Simulation summary

Within SG4, antimony on the germanium site (Sb_Ge) in PtNi3GeSi3 (R3, #146) (sublattice concentration 1/4) (remark: doubtful: the average over energy may be far from the value at the Fermi level itself, and can even change the other way) is found to have a density of states within about 0.4 eV of the Fermi energy of 0.332 states/eV per atom. Within r2SCAN+rVV10, Se substituting for O (5-fold site) in Sr2NiPoO6 (C2/m) (1 in 18) is found to have a ΔE_sub of 3.76 eV. Within DFT-r2SCAN, ZnCdSiF8 (Cm, #8) is found to have a formation energy from the elements of -2.88 eV atom⁻¹. Within DFT-HSE06, chromium on the lithium site (Cr_Li) in Li2O (Fm-3m, #225) (sublattice concentration 1/32) (remark: doubtful: it includes the strain energy of another functional's geometry) is found to have a ΔE_sub of 3.43 eV. The neutral tellurium vacancy (V_Te) in Sc2SbTe (R3m, #160) (28-site supercell) was studied in DFT-r2SCAN, where its average outward displacement of the defect's nearest neighbors equals 0.100 Å and its maximum host-atom displacement equals 0.309 Å. Within DFT-r2SCAN, a 2D slab of TiSe2 (R-3m, #166) (2L) (remark: doubtful) is found to have a vacuum work function of 5.44 eV. TiMo3 (110) (Fm-3m, #225) (11.0 Å slab) was studied in SCAN+rVV10 (remark: doubtful), where its density of states within about 0.2 eV of the Fermi energy equals 0.859 states/eV per atom. SnCdSe2 (110) (P4/mmm, #123) (11.6 Å slab) was studied in DFT-PBEsol, where its density of states within about 0.2 eV of the Fermi energy equals 0.191 states/eV per atom.